hydroxylated anatase TiO2(001), with 4.7 terminal OH per nm², surface Ti atom (bonded to 6 O; 1.5 Å below the adsorbate-free surface's top heavy atom) beside reacted SiH2I2 (split into H2ISi (on O) and I (on Ti)), coverage 0.78 per nm² / r2SCAN ΔSCF on r2SCAN+rVV10 geometries (remark: its lab check passed, but had no case like this; the real surface's full reconstruction is left out; other products may be lower; less sure for a transition metal in a compound) / Ti 2p3/2 core-level shift excluding final-state screening, relative to the same line of the substrate: -0.73 eV